Simulation summary

The (110) surface plane of tetragonal WPd2Ag (P4/mmm) (thickness t = 5.9 Å) was studied in HSE06, where its calculated bandgap energy equals 0.00 eV.
Within Stillinger-Weber (force field), rhombohedral ordered ZnS0.4Se0.2Te0.4 (R3m) is found to have a shear modulus (VRH average) of 35.39 GPa, a Hill Young's modulus EH of 94.49 GPa, an elastic tensor component C11 of 169.2 GPa, an elastic tensor component C12 of 84.65 GPa, an elastic tensor component C13 of 61.44 GPa and an elastic tensor component C33 of 123.9 GPa.
Within PBEsol, orthorhombic Fe2SnPb3 (Fmm2) is found to have a formation energy per atom of 0.22 eV atom⁻¹.
Within PBEsol+D3, the (100) surface plane of orthorhombic copper indium sulfide (Pnma) (thickness t = 6.4 Å) (remark: doubtful: it includes the strain energy of another functional's geometry) is found to have a surface energy of 0.73 J m-2.
Within r2SCAN+SOC, the (10-10) surface of Y6GaAs2 (P-62m) (6.8 Å film) is found to have a work function of 2.95 eV.
The (110) surface plane of tetragonal Ta8Nb (I4/mmm) (thickness t = 7.0 Å) was studied in PBEsol, where its work function equals 4.89 eV.
Within r2SCAN, neutral antisite Ga on the Pt sublattice in monoclinic Rh6PtGa (C2/m) (calculated in a cell of 32 atoms) is found to have an average outward displacement of the defect's nearest neighbors of -0.020 Å and a largest displacement of a host atom of 0.031 Å.
Within HSE06+D3, a nanosheet of hexagonal LaFI2 (P6_3/mmc) (thickness of 4 layers) is found to have a calculated smallest direct gap of 3.776 eV.
The (11-20) surface plane of rhombohedral GeSi3C (R-3m) (thickness t = 7.2 Å) was studied in PBEsol, where its surface energy equals 1.10 J m-2.
Within r2SCAN, W substituting for Nb in Nb3Rh (Pm-3n) (4.17% W) is found to have an a-axis lattice constant of 5.141 Å, an average bond length at the dopant site (14 nearest neighbors) of 2.970 Å and a ΔV/V (per-atom volumes) of -0.409 %.
The (11-20) surface plane of hexagonal AuInBi (P6_3mc) (thickness t = 9.0 Å) was studied in r2SCAN, where its work function equals 3.83 eV.
The (110) surface plane of monoclinic AgGaOS (P2_1/c) (thickness t = 9.2 Å) was studied in revTPSS, where its calculated bandgap energy equals 1.64 eV.
tetragonal Zn4Cd3InGa4 (I4mm) was studied in HSE06 (remark: doubtful: it includes the strain energy of another functional's geometry), where its alloy formation enthalpy from the P4/nmm parent compounds ZnInGa and ZnCdGa equals 0.681 meV atom⁻¹.
Within vdW-DF-C09, the (101) surface plane of tetragonal Ti2Ru3Ga (P4/mmm) (thickness t = 11.5 Å) is found to have a work function of 3.43 eV.
Within PET-OMat-S (machine-learned potential), monoclinic Al3Ga3S6Te2Se (Cm) is found to have a shear modulus (VRH average) of 21.34 GPa, a Hill Young's modulus EH of 51.68 GPa, a highest Γ-point phonon frequency of the simulation cell of 406.9 cm^-1, an alloy formation enthalpy from the Cm parent compounds AlGaS2Se and AlGaS2Te of 2.521 meV atom⁻¹, a ν_VRH of 0.211 and a longitudinal acoustic velocity (polycrystalline average) of 4.016 km s⁻¹.
Within PET-OMat-S+D3(BJ) (machine-learned potential), Zr at the Hf position (site 2 of 2) in trigonal ordered HfPtS1.5Se2.5 (P3m1) (substituted fraction x = 1/8) is found to have a substitution energy E_sub of 0.02 eV.
Neutral antisite Se on the S sublattice in monoclinic Ba2Cu2SSe2 (C2/m) (28-atom host supercell, chemical potentials taken from the elemental phases) was studied in r2SCAN, where its ΔEf equals 0.51 eV.
A neutral vacant Si site in orthorhombic Ba2SiSe4 (Ama2) (calculated in a cell of 28 atoms) was studied in r2SCAN+rVV10, where its calculated largest gap near EF equals 1.877 eV and its calculated energy of the lowest unoccupied state relative to the highest occupied state equals 1.877 eV.
Ga substituting for Mg (site 1 of 2) in MgCdTe2 (R3m) (1 in 8) was studied in PBEsol, where its substitution energy E_sub equals 1.87 eV.
Neutral antisite Al on the Fe sublattice (14-fold site) in hexagonal Fe6Al2B (P-62m) (27-atom host supercell, chemical potentials taken from the elemental phases) was studied in r2SCAN+rVV10 (remark: doubtful: it includes the strain energy of another functional's geometry), where its ΔEf equals 0.29 eV.
A neutral vacant F site (site 2 of 2) in triclinic PdO2F2 (P-1) (calculated in a cell of 30 atoms) was studied in r2SCAN, where its total spin magnetic moment of the cell equals 1 Bohr magnetons and its maximum spin magnetic moment on a single atom equals 0.164 Bohr magnetons.
Within LDA, the (110) surface of ZnGa4Al5 (P2/m) (8.1 Å film) (remark: doubtful) is found to have an electronic DOS in a window of about ±0.2 eV centered on the Fermi energy of 0.376 states/eV per atom.
As at the Te position (site 4 of 4) in trigonal ordered Hg0.125Zn0.875S0.5Te0.5 (P3m1) (substituted fraction x = 1/12) was studied in r2SCAN, where its calculated energy of the lowest unoccupied state relative to the highest occupied state equals 0.000 eV.
Ga at the B position in tetragonal magnesium boron nitride (P4/mmm) (substituted fraction x = 1/8) was studied in MACE-MPA-0 (machine-learned potential), where its substitution energy E_sub equals 3.08 eV.
The (110) surface of Ta2WMn (Fm-3m) (8.8 Å film) was studied in PBEsol, where its net magnetization equals 0.23 μB/atom.
The (110) surface plane of monoclinic Ag5Te2Se (C2/c) (thickness t = 8.7 Å) was studied in HSE06, where its electron affinity χ equals 5.40 eV.
The (100) surface plane of tetragonal SrZnAsF (P4/nmm) (thickness t = 8.1 Å) was studied in r2SCAN, where its electron affinity χ equals 2.29 eV.
orthorhombic ZrAuZn2 (Cmcm) was studied in r2SCAN, where its electronic DOS in a window of about ±0.4 eV centered on the Fermi energy equals 0.435 states/eV per atom.
Within r2SCAN, neutral antisite La on the Au sublattice (site 2 of 3) in monoclinic LaAu6 (C2/c) (Au-rich environment, 28 atoms per supercell) is found to have a ΔEf of 2.45 eV.
Within r2SCAN, L12 MnPt3 (remark: doubtful) is found to have a spin polarisation of the electronic states near the Fermi level of 11.29 %.
Within r2SCAN+rVV10, the (010) surface plane of orthorhombic Y3GaSe2 (Immm) (thickness t = 11.5 Å) (remark: doubtful: it includes the strain energy of another functional's geometry) is found to have a surface energy of 0.88 J m-2.
The (101) surface plane of tetragonal Ca2Mg3La (P4/mmm) (thickness t = 11.1 Å) was studied in MS-PBEl (remark: doubtful: it includes the strain energy of another functional's geometry), where its surface energy equals 0.73 J m-2.